Computed values

compound, symmetry, theory, remark, highest phonon wavenumber at q = 0 (without LO–TO splitting) [cm⁻¹]
calcium cadmium hydride Ca₂CdH₆, No. 225, r2SCAN meta-GGA, without LO-TO splitting, 1384